orthorhombic CaMg2MnSe4 in Fmmm, #69, point defect Bi_Se (next to 1 Ca, 4 Mg and 1 Mn), 1/16 substitution / PBEsol / total magnetic moment per cell 1 μ_B / highest spin magnetic moment among all atomic sites 4.260 μ_B
pseudo-hollandite TlCr5S8, neutral point defect V_S (site 3 of 4), 28-site supercell / r²SCAN (remark: not the ground state) / total magnetic moment per cell 32 μ_B / highest spin magnetic moment among all atomic sites 3.272 μ_B
ZnTiF6 in P-31c, neutral Ti vacancy, 48-atom cell / PBEsol / total magnetic moment per cell 4 μ_B / highest spin magnetic moment among all atomic sites 0.880 μ_B
tetragonal MgCd6ZnSe8 in I-4m2, #119, point defect Sb_Se (next to 3 Cd and 1 Mg), 1/16 substitution / r2SCAN+rVV10 (remark: doubtful) / total magnetic moment per cell 1 μ_B / highest spin magnetic moment among all atomic sites 0.323 μ_B
rhombohedral Ga5N2As2Sb in R3m, #160, point defect Ge_As (site 1 of 2), 1/8 substitution / r²SCAN (remark: doubtful: the moment doesn't fit the electron count, so bands are partly filled on this k-mesh) / total magnetic moment per cell 0.539 μ_B / highest spin magnetic moment among all atomic sites 0.079 μ_B
monoclinic AgAlSe2O8 in C2/m, #12, point defect Ta_Se, 1/8 substitution / rMS-RPBEl / total magnetic moment per cell 1 μ_B / highest spin magnetic moment among all atomic sites 0.382 μ_B
cubic Rb2PoBr6 in Fm-3m, #225, point defect In_Po, 1/4 substitution / r²SCAN (remark: doubtful) / total magnetic moment per cell 0.978 μ_B
angelellite (Fe4As2O11) in P-1, #2, neutral point defect V_O (site 2 of 6), 34-site supercell / r²SCAN (remark: not the ground state) / total magnetic moment per cell 40 μ_B / highest spin magnetic moment among all atomic sites 4.039 μ_B
hexagonal W3Se2Te4 in P-6m2, #187, point defect Br_Se, 1/8 substitution / r²SCAN (remark: doubtful) / total magnetic moment per cell 0.125 μ_B / highest spin magnetic moment among all atomic sites 0.043 μ_B
trigonal Mg3Nb6O11 in P-3m1, #164, point defect Pb_Nb, 1/12 substitution / PBEsol (remark: doubtful: the moment doesn't fit the electron count, so bands are partly filled on this k-mesh) / total magnetic moment per cell 0.539 μ_B / highest spin magnetic moment among all atomic sites 0.057 μ_B
monoclinic SrNb2O6 in C2/m, #12, point defect Cl_O (site 1 of 3), 1/18 substitution / r²SCAN / total magnetic moment per cell 1 μ_B
rhombohedral CrAuF6 in R-3, #148, point defect Mn_Cr, 1/4 substitution / r²SCAN / total magnetic moment per cell 5 μ_B / highest spin magnetic moment among all atomic sites 2.681 μ_B
triclinic In2CrMnO6 in P1, #1, point defect S_O (site 4 of 6), 1/18 substitution / LDA / total magnetic moment per cell 21 μ_B / highest spin magnetic moment among all atomic sites 3.946 μ_B
monoclinic Mg2CdZn2O5 in C2, #5, neutral point defect V_Mg, 30-site supercell / r2SCAN+D3(BJ)-ATM / total magnetic moment per cell 2 μ_B / highest spin magnetic moment among all atomic sites 0.363 μ_B
orthorhombic Al4PAsSb2 in Amm2, #38, neutral point defect Al_Sb, 48-site supercell / LDA / total magnetic moment per cell 0.000 μ_B / highest spin magnetic moment among all atomic sites 0.000 μ_B
rhombohedral BiFeO3 in R3c, #161, point defect Mn_Fe, 1/6 substitution / PBEsol / total magnetic moment per cell 0.992 μ_B / highest spin magnetic moment among all atomic sites 3.637 μ_B
thortveitite-type In2Si2O7, point defect B_Si, 1/8 substitution / optB86b-vdW+U / total magnetic moment per cell 0.999 μ_B / highest spin magnetic moment among all atomic sites 0.527 μ_B
tetragonal In4N2PAs in P-42m, #111, point defect Si_P, 1/4 substitution / SCAN+rVV10 (remark: doubtful) / total magnetic moment per cell 0.256 μ_B / highest spin magnetic moment among all atomic sites 0.042 μ_B
perovskite KTaO3, point defect Ag_Ta, x_Ag = 12.5% / mTASK (remark: doubtful: the moment doesn't fit the electron count, so bands are partly filled on this k-mesh) / total magnetic moment per cell 0.592 μ_B / highest spin magnetic moment among all atomic sites 0.034 μ_B
rhombohedral MgAl10O16 in R3m, #160, point defect H_O (site 1 of 8), 1/16 substitution / r²SCAN / total magnetic moment per cell 0.999 μ_B / highest spin magnetic moment among all atomic sites 0.215 μ_B
rhombohedral Zn2CrAl3O8 in R-3m, #166, neutral point defect Zn_Al, 28-site supercell / PBEsol / total magnetic moment per cell 5 μ_B / highest spin magnetic moment among all atomic sites 2.140 μ_B
beta-B3Si, point defect Cr_B (site 2 of 4), 1/24 substitution / r²SCAN / total magnetic moment per cell 3 μ_B / highest spin magnetic moment among all atomic sites 2.486 μ_B
AcOBr in P4/nmm, neutral Br vacancy, 24-atom cell / PBEsol / total magnetic moment per cell 1 μ_B / highest spin magnetic moment among all atomic sites 0.014 μ_B
tetragonal Li4OBr2 in I4/mmm, #139, point defect Mg_Li (10-fold site), 1/36 substitution / PBEsol (remark: doubtful: the moment doesn't fit the electron count, so bands are partly filled on this k-mesh) / total magnetic moment per cell 0.750 μ_B / highest spin magnetic moment among all atomic sites 0.051 μ_B
trigonal Zr2Sn3S10 in P-3m1, #164, point defect In_Sn (site 2 of 2), 1/9 substitution / LDA / total magnetic moment per cell 0.994 μ_B / highest spin magnetic moment among all atomic sites 0.150 μ_B
beta-MgMoO4 in C2/m, #12, point defect Bi_Mo (site 1 of 2), 1/4 substitution / WC / total magnetic moment per cell 1 μ_B / highest spin magnetic moment among all atomic sites 0.349 μ_B
monoclinic InGaAl3P5 in Cm, #8, neutral point defect V_P (site 4 of 5), 30-site supercell / PBEsol (remark: doubtful: the moment doesn't fit the electron count, so bands are partly filled on this k-mesh) / total magnetic moment per cell 0.876 μ_B / highest spin magnetic moment among all atomic sites 0.053 μ_B
SrHI, Se substituting for I in a sheet, 1 in 8 / r²SCAN / total magnetic moment per cell 1 μ_B
monoclinic SrCrF5 in C2/c, #15, neutral point defect V_F (site 1 of 3), 28-site supercell / PBEsol / total magnetic moment per cell 13 μ_B / highest spin magnetic moment among all atomic sites 2.711 μ_B
rhombohedral Mg2HfSnO6 in R3, #146, vanadium substitutional on hafnium, 1/4 substitution / r2SCAN-L / total magnetic moment per cell 1 μ_B / highest spin magnetic moment among all atomic sites 0.977 μ_B
tetragonal Mg2SnSiN4 in I-4, #82, point defect Al_Si, -1.5% biaxial strain in the (001) plane, 1/4 doping / LDA / total magnetic moment per cell 1 μ_B / highest spin magnetic moment among all atomic sites 0.158 μ_B
trigonal Na2RuF6 in P-31m, #162, point defect Rb_Na, 1/6 substitution / HSE06 / total magnetic moment per cell 6 μ_B / highest spin magnetic moment among all atomic sites 1.381 μ_B